Calculated properties

diamond cubic Si (Fd-3m), Pt on Si's site next to S on Si's site, charge 0, spin 1, about C3v symmetry | r2SCAN on HSE06 geometries (remark: the ground state is unsure; sensitive to the k-mesh) | net spin on all the Pt atoms 0.44 electrons | net spin on all the S atoms 0.04 electrons | net spin on all the Si atoms 1.51 electrons